Simulation summary

[r2SCAN+rVV10] C24H30O18P6Tb2 (space group P-1, #2): elastic constant (C45) = 4.7 GPa, elastic constant (C46) = -1.1 GPa, elastic constant (C56) = 1.5 GPa
[r2SCAN] Co5Ta4As5 (space group I-4, #82): electron mass (in the ab plane) = 1.8 m_e, electron mass (along c) = 1.5 m_e